First-principles data

At the LAK ΔSCF on r2SCAN geometries level, a metal with a share of the trapped electrons at an O vacancy holding one H (charge -1; with two electrons trapped on metals) in amorphous InGaZnO_x (In/Ga/Zn molar ratio 3/2/1) (remark: not checked against measurements; a learned potential made the glass; most sites may ionize in a larger cell; some sites include a lasting rearrangement of the glass; most sites are probably less stable than at charge +1) shows a scatter (1σ) of the core-level Ga 2p binding-energy shift (over 18 sites where that is Ga) of 0.30 eV and a scatter (1σ) of the core-level In 3d binding-energy shift (over 39 sites where that is In) of 0.30 eV.

According to PBE0-D3(BJ)/SMD//B3LYP-D4, the aqueous cleavage of the Si-O bond of Si(OH)2F-OSiH3 (a cluster model of SiO2) by HF (6 further explicit waters, etchant at 1 mol/L, associative path) (remark: this method missed its lab check; the change with temperature is unreliable) has a log10 of the Eyring rate per bond in s⁻¹ (80 °C, 1 mol/L of etchant) of 5.4.

According to r²SCAN, an O atom (bonded to 3 In and 1 Ga at 1.83 to 2.48 Å) in amorphous In-Ga-Zn oxide (In:Ga:Zn = 1:4:1) (defect-free, quenched sample 4) (remark: such values missed their lab check; a learned potential made the glass) has a quadrupole coupling C_Q of ¹⁷O of -2.57 MHz and a field-gradient asymmetry η of 0.17.

At the PBEsol level, the band of the bend of OH bonded to Al (mixed with the Al-O stretch of OH bonded to Al; 3 modes per cell) at the reacting site before the step O-H* + Hf(NMe2)4 → O-Hf(NMe2)3* + HNMe2 on AlN(10-10) surface with each top-layer Al capped by one OH and each top-layer N by one H (simulation cell of 0.9 nm²) (remark: not checked against measurements) shows an infrared intensity (per cell, field normal to the surface) of 58 km/mol.

At the RPBE//r2SCAN+rVV10 level, rhodium (100) surface, bare before adsorption, with 10.5 × 10¹⁴ I atoms/cm² adsorbed (cell area 1.15 nm²) (remark: a rebuilt layer, which a real surface needn't reach; r2SCAN+rVV10 missed its lab check on level shifts; r2SCAN+rVV10's magnetism here may be an artefact) shows a work function of 5.38 eV and a change in work function from the unmodified surface of 0.45 eV.

According to PBEsol ΔSCF on r2SCAN+rVV10 geometries, a C atom (in C4H10GaO3; bonded to 2 H, C and Ga) of the adsorbed product of the step O-GaEt2* + O3 → O-GaEt(OOOEt)* (earlier: GaEt3 binds at O-H and loses Et as C2H6) on silanol-terminated SiO2 (α-cristobalite, (101) face) with 4.9 single ≡Si–OH sites per nm² (adsorbate coverage of 0.61 per nm²) (remark: its lab check passed, but had no case like this; the product may have lower forms) has a core-level C 1s binding energy (from the vacuum level of the adsorbate-free surface, calibrated to one measured line) of 289.92 eV.

At the r²SCAN level, an O atom (bonded to 2 In and 1 Ga; 2.94 Å from the defect) at an O vacancy (charge 0; the missing O was bonded to 1 In and 2 Ga; nearest metals In at 1.6 Å, Ga at 1.7 Å, Ga at 2.4 Å, Ga at 3.2 Å and Ga at 3.7 Å) in a-InGaO (In:Ga = 1:2) (remark: such values missed their lab check; a learned potential made the glass) shows a quadrupole coupling C_Q of ¹⁷O of 5.69 MHz and a field-gradient asymmetry η of 0.19.

At the DD-r2SCAN level, Ti on the Al site in AlAs (energetically preferred configuration in each charge state) (remark: not checked against measurements) shows a relaxation volume (charge +1, Fermi level at the valence band top) of 3.4 Å³, a relaxation volume (charge +1, Fermi level at the conduction band bottom) of 0.5 Å³, a slope of the formation energy with tensile biaxial strain in the (001) plane (charge +1, Fermi level at the valence band top) of -17 meV/% and a slope of the formation energy with tensile strain under uniaxial stress along [110] (charge +1, Fermi level at the valence band top) of -9 meV/%.

According to rev-vdW-DF2, the fragmentation of surface-bound Si3H8 into SiH3SiH2 and SiH3 adsorbates on Si-terminated NbSi2(10-12) after preadsorption of 5.2 × 10¹⁴ I atoms/cm² (A = 1.53 nm²) (remark: not checked against measurements; an adsorbed state may be short-lived; the layer rearranges into a higher form than its reference, and a lower one may exist) has a reaction energy (each species adsorbed separately) of -1.01 eV.

At the HSE06 level, N on the O site in cubic In2O3 (charge +2, spin 1/2, about C1 symmetry, nucleus: O with 4 In at 2.09 to 2.29 Å, 3.23 Å from the atom with the most spin) shows an isotropic ¹⁷O hyperfine coupling a of -7.20 MHz, an axial ¹⁷O hyperfine coupling b (A∥ = a + 2b) of -4.53 MHz, a quadrupole coupling eQVzz/h of ¹⁷O of -1.45 MHz, a field-gradient asymmetry η of 0.61, a net spin on the atom (in its Voronoi cell) of 0.025 electrons and a net s spin on the atom (in its PAW sphere) of 0.001 electrons.

According to PBEsol, H interstitial at the (11-22) twin boundary in WC-type TaN (1 solute atom per 0.84 nm²) (remark: not checked against measurements) has a segregation energy from an interstitial site in bulk TaN (negative if bound) (most stable site) of -1.48 eV.

At the r2SCAN on r2SCAN+rVV10 geometries level, a surface O atom (bonded to Ge, and to Si of the adsorbate; 0.1 Å above the adsorbate-free surface's top heavy atom) beside the adsorbed product of the step O-H* + SiCl4 → O-SiCl3* + HCl on Ge(100)-(2×1) slab with one OH at the same end of every dimer in a row and one H at the opposite end (adsorbate coverage of 0.78 per nm²) (remark: the product may have lower forms) shows a Bader charge of O (ground state) of -1.46 e and a Bader charge of O (with the core hole, counting its charge) of -0.86 e.

At the r2SCAN molecular dynamics level, one impact of a neutral 75 eV Ar atom on clean Ru(0001) (incidence: normal, aim offset: 0.1 Å from the highest Ru, impact parameters: 0.10 Å (Ru, top) and 1.48 Å (Ru, 2.0 Å below top), slab: 0 K, frame: max. force on projectile) (remark: one trajectory, not a mean) shows a force on the projectile of 215.8 eV/Å, a distance from the projectile to the nearest Ru atom of 1.20 Å, a depth of the projectile (below the host's highest atom, negative above it) of -1.11 Å and a kinetic energy of the projectile of 6.58 eV.

According to r2SCAN on HSE06 geometries, an interstitial H atom paired with Al on the Hf site in HfO2 (Pca21) (charge +1, spin 1/2, about C1 symmetry, nucleus: O with 1 H at 0.98 Å, 1 Al at 1.94 Å and 2 Hf at 2.37 to 2.57 Å, 2.73 Å from the atom with the most spin) (remark: a lower, rearranged state exists; the electron may be partly the host's own) has a quadrupole coupling eQVzz/h of ¹⁷O of -4.90 MHz and a net spin on the atom (in its Voronoi cell) of 0.023 electrons.

According to B3LYP-D4/C-PCM, the third transition state in the aqueous cleavage of the Ge-Ge bond of Ge(OH)3-GeH3 (a cluster model of germanium) by OH⁻ with N(CH3)4⁺ (3 further explicit waters, etchant at 1 mol/L, its parts already together, associative path; at this point: H transfer) has a Ge-Ge distance (bond to the leaving group) of 4.170 Å and a magnitude of the imaginary frequency of 1405 cm-1.

According to r2SCAN+rVV10, a shorted capacitor of polar (Pca21) HfO2 (111) between Ru(0001) electrodes (6 cation planes thick, hcp Ru strained to fit the film, abrupt single-domain model, polarization counted from cubic fluorite, with 1/2 O removed for each outermost cation at its top interface, polarized away from the top interface, planes counted from the interface that the polarization points away from) (remark: not checked against measurements) has a density of states at the Fermi level in cation plane 1 of 0.18 per eV per cation, a density of states at the Fermi level in cation plane 2 of 0.0085 per eV per cation, a density of states at the Fermi level in cation plane 3 of 0.00041 per eV per cation, a density of states at the Fermi level in cation plane 4 of 0.00039 per eV per cation, a density of states at the Fermi level in cation plane 5 of 0.0067 per eV per cation and a density of states at the Fermi level in cation plane 6 of 0.14 per eV per cation.

According to HSE06, Hf on Al's site next to Mg on Al's site in θ-Al2O3 (C2/m) (charge +1, spin 1/2, on the Al site with 6 O at a mean 1.93 Å and the Al site with 6 O at a mean 1.93 Å, about C1 symmetry) (remark: HSE06, which gave the structure, may spread the hole too far) has a net spin on all the Al atoms of -0.01 electrons, a net spin on all the Hf atoms of 0.00 electrons, a net spin on all the Mg atoms of 0.00 electrons and a net spin on all the O atoms of 1.02 electrons.

According to G0W0@ωB97X-D3(BJ)//ωB97X-D3(BJ), gaseous WO2S (name: dioxosulfidotungsten) (remark: not checked against measurements) has a binding energy of occupied level 1 (counted from the highest, with levels of like energy grouped) of 9.9 eV, a binding energy of occupied level 2 (counted from the highest, with levels of like energy grouped) of 10.5 eV, a binding energy of occupied level 3 (counted from the highest, with levels of like energy grouped) of 11.6 eV, a binding energy of occupied level 4 (counted from the highest, with levels of like energy grouped) of 11.7 eV, a binding energy of occupied level 5 (counted from the highest, with levels of like energy grouped) of 13.2 eV and a binding energy of occupied level 6 (counted from the highest, with levels of like energy grouped) of 13.4 eV.

At the r²SCAN level, a Zn atom (bonded to 5 O; 3.99 Å from the defect) at an O vacancy (charge +2; the missing O was bonded to 2 Ga and 2 Zn; nearest metals Ga at 2.1 Å, Zn at 2.2 Å, Zn at 2.3 Å, Ga at 2.4 Å and In at 3.4 Å) in amorphous phase of InGaZnO4 (3 K/ps quench) (remark: such values missed their lab check; a learned potential made the glass) shows a quadrupole coupling C_Q of ⁶⁷Zn of -21.6 MHz and a field-gradient asymmetry η of 0.17.

At the HSE06 level, interstitial H in amorphous Al-Sn-Zn oxide (Al:Sn:Zn = 1:2:4) (Fermi level at the conduction band minimum, against ½H2) (remark: a learned potential made the glass; not checked against measurements) shows a standard deviation over sites of the formation energy (charge +1) of 0.32 eV and a standard deviation over sites of the formation energy (charge -1, counting only the hydride at -1) of 0.40 eV.

According to HSE06 on r2SCAN geometries, an O atom (bonded to 2 In, 1 Ga and 1 Zn at 1.92 to 2.31 Å) in amorphous InGaZnO_x (In/Ga/Zn molar ratio 3/1/1) (pristine structure from quench run 7) (remark: such values missed their lab check; a learned potential made the glass) has a quadrupole coupling C_Q of ¹⁷O of 2.08 MHz.

According to RPBE//r2SCAN+rVV10, the reaction Ga(C2H5)3(g) → Ga(C2H5)2* + C2H5* (dissociative adsorption; Ga(C2H5)2 goes to the Sb atom and C2H5 to the Ga atom) at two bonded surface atoms (bare Ga and bare Sb) on clean GaSb(110) (1.58 nm² cell) (remark: not checked against measurements) has an adsorption energy before reaction (negative if bound) of 0.25 eV and a reaction energy (from the separated reactants to the product) of 0.06 eV.

At the one-shot HSE06 on r2SCAN+rVV10 orbitals and geometries level, a vacuum-separated ZrO2 (010) slab containing 6 cation layers and constructed from the monoclinic structure (space group P21/c) (top and bottom surfaces each with 1 × (3 O exchanged for 2 N) per 27 Å² cell) (remark: this method missed its lab check; the k-mesh can miss a band edge) shows an ionisation energy (from the bulk band edge, mean of both faces) of 6.86 eV.

At the r²SCAN level, Ru-site La in amorphous Ru72B28 (average over sites) (remark: a learned potential made the glass) shows a Bader charge of La of 1.21 e, a Bader volume of La of 16.9 Å³, a magnetic moment of La of 0 μB and a distance from La to its nearest atom of 2.69 Å.